Calculated properties

underdense amorphous InGaZnO$_4$ of density 5.24 g/cm³, O atom (bonded to 2 In, 1 Ga and 1 Zn; 3.88 Å from the defect) at interstitial H (charge +1; as a hydroxyl; nearest metals In at 2.4 Å, In at 2.6 Å, Ga at 2.9 Å, Ga at 3.0 Å and Zn at 3.2 Å)
functional: r2SCAN meta-GGA
remark: such values missed their lab check; a learned potential made the glass
nuclear quadrupole coupling constant C_Q of ¹⁷O: -2.07 MHz
η (EFG): 0.19